Calculated properties

When YbBr2 (space group Pbca) is calculated with r2SCAN shifted to the HSE06 gap with spin–orbit coupling, the onset of direct absorption at 1 per μm is 3.05 eV, the calculated onset above band gap is 0.28 eV, the onset of direct absorption at 10 per μm is 3.29 eV, the direct absorption at 589 nm is 0.00 per μm and the efficiency of an ideal solar cell 0.5 μm thick by direct absorption is 4.4 %. When MgAg6Sn (space group P4/mmm) is calculated with DFT-r2SCAN, the electrons per atom (filled shells, Ag 4d) is 9.9, the band centre from the Fermi level (filled shells, Ag 4d) is -5.16 eV, the electrons per atom (filled shells, Sn 5s) is 1.7, the band centre from the Fermi level (filled shells, Sn 5s) is -7.63 eV, the electrons per atom (filled shells, Sn 5p) is 3.3 and the band centre from the Fermi level (filled shells, Sn 5p) is -3.40 eV. When TiPd8 (space group I4/mmm) is calculated with DFT-r2SCAN, the volume is 14.8 Å³ per atom. We ran DFT-r2SCAN on Fe3NiB2 (space group Fmm2) and found that its colour CIELAB (L*) is 78, its colour CIELAB (a*) is 0.00, its colour CIELAB (b*) is 0.00 and its colour CIELAB (C*) is 0.00. When In2VF4 (space group I4/mmm) is calculated with r2SCAN+U, the electrons per atom (filled shells, In 5s) is 1.8, the band centre from the valence band top (filled shells, In 5s) is -3.68 eV, the electrons per atom (filled shells, In 5p) is 0.5, the band centre from the valence band top (filled shells, In 5p) is -5.85 eV, the electrons per atom (filled shells, V 3d) is 3.4 and the band centre from the valence band top (filled shells, V 3d) is -0.81 eV. We ran DFT-r2SCAN on CaPdPb (space group P-62m) (remark: metallic, and in good metals electrons carry most of the heat) and found that its electronic thermal conductivity by Wiedemann Franz at 300 K is 18 W/(m K), its bulk over shear modulus is 2.50, its longitudinal sound speed is 3.43 km/s, its transverse sound speed is 1.75 km/s, its mean sound speed is 1.96 km/s, its Debye temperature is 205 K and its minimum lattice thermal conductivity is 0.47 W/(m K). When ScHfPSe (space group R3m) is calculated with DFT-r2SCAN, the mean Bader basin volume (Sc) is 11.8 Å³, the mean Bader basin volume (Hf) is 13.7 Å³, the mean Bader basin volume (P) is 24.5 Å³ and the mean Bader basin volume (Se) is 27.4 Å³. We ran DFT-r2SCAN on ScMoB2 (space group Pmc21) and found that its reflectance (450 nm) is 46 %, its reflectance (550 nm) is 44 %, its reflectance (633 nm) is 50 % and its reflectance (650 nm) is 51 %. We ran DFT-r2SCAN on TaNbFe2Sb2 (space group Pm) and found that its mean Bader charge (Ta) is 1.15 e, its mean Bader charge (Nb) is 1.08 e, its mean Bader charge (Fe) is -0.74 e and its mean Bader charge (Sb) is -0.38 e. We ran r2SCAN+U on MnTa2O6 (space group P-31m) and found that its electron mass (in the ab plane) is 1.1 m_e and its electron mass (along c) is 2.5 m_e. We ran DFT-r2SCAN on La2TiZnAs2O2 (space group P-4m2) and found that its mean Bader basin volume (La) is 20.1 Å³, its mean Bader basin volume (Ti) is 12.3 Å³, its mean Bader basin volume (Zn) is 15.7 Å³, its mean Bader basin volume (As) is 29.8 Å³ and its mean Bader basin volume (O) is 13.5 Å³. We ran DFT-r2SCAN on Sc3Mn3Al7Si5 (space group P6_3/mmc) and found that its resistivity times mean free path along worst axis is 91.6 ×10⁻¹⁶ Ω m². We ran r2SCAN+rVV10 on EuLu2Te4 (space group P2/m) and found that its nearest neighbours (Lu–Te) is 2.97 Å and its nearest neighbours (Eu–Te) is 3.18 Å. When CsYS4 (space group P4/nbm) is calculated with r2SCAN+rVV10, the distance to the next valence band is 0.75 eV. When Ni6CuGa5 (space group Cmmm) is calculated with DFT-r2SCAN, the elastic constant (C44) is 105 GPa, the elastic constant (C55) is 109 GPa and the elastic constant (C66) is 15.1 GPa. When CoVSe3 (space group Ama2) is calculated with DFT-HSE06, the calculated least direct gap is 0.96 eV. We ran DFT-r2SCAN on CaCoB4 (space group Pbam) and found that its electrons per atom (filled shells, Co 3d) is 7.7, its band centre from the Fermi level (filled shells, Co 3d) is -2.31 eV, its electrons per atom (filled shells, B 2p) is 2.6 and its band centre from the Fermi level (filled shells, B 2p) is -4.16 eV. When CaZnSi3O8 (space group P-1) is calculated with DFT-r2SCAN, the bulk over shear modulus is 2.00, the longitudinal sound speed is 6.69 km/s, the transverse sound speed is 3.67 km/s, the mean sound speed is 4.09 km/s, the Debye temperature is 518 K and the minimum lattice thermal conductivity is 1.4 W/(m K). When La3AsTe6 (space group Cmc21) is calculated with r2SCAN+rVV10, the electrons per atom (filled shells, As 4p) is 2.9, the band centre from the valence band top (filled shells, As 4p) is -3.83 eV, the electrons per atom (filled shells, Te 5s) is 1.7, the band centre from the valence band top (filled shells, Te 5s) is -10.32 eV, the electrons per atom (filled shells, Te 5p) is 4.5 and the band centre from the valence band top (filled shells, Te 5p) is -1.91 eV. When SrLaMgRuO6 (space group Pc) is calculated with DFT-r2SCAN, the quadrupole coupling size (La) is 47.8 MHz, the highest NQR line (La) is 10.0 MHz, the field gradient Vzz (Mg) is 0.10 ×10²¹ V/m², the field gradient's asymmetry (Mg) is 0.33, the quadrupole coupling size (Mg) is 0.480 MHz and the highest NQR line (Mg) is 0.141 MHz. When C12H12CaN2O8 (space group P2_1/c) is calculated with r2SCAN+rVV10, the elastic constant (C11) is 27.5 GPa, the elastic constant (C12) is 9.2 GPa, the elastic constant (C13) is 17.0 GPa, the elastic constant (C22) is 53.8 GPa, the elastic constant (C23) is 20.4 GPa and the elastic constant (C33) is 36.1 GPa. We ran DFT-r2SCAN on Rh5Sn (space group C2/m) and found that its nearest neighbours (Rh–Rh) is 2.66 Å and its nearest neighbours (Rh–Sn) is 2.73 Å. When SrPtAuSn2 (space group P4/nmm) is calculated with DFT-r2SCAN, the volume is 24.0 Å³ per atom. When MoPt6Ga (space group P4/mmm) is calculated with DFT-r2SCAN, the nearest neighbours (Mo–Pt) is 2.76 Å, the nearest neighbours (Pt–Pt) is 2.76 Å and the nearest neighbours (Pt–Ga) is 2.78 Å.